Calculations on orthorhombic MgCd2S3 (Immm) with DFT-HSE06 yield an atomic volume of 19.5 Å³ per atom.